First-principles data

BiInSb2Se6 (space group Cm, monoclinic), 2D form, 2 layers thick / r²SCAN+D3(BJ) / effective mass of electrons 0.16 mₑ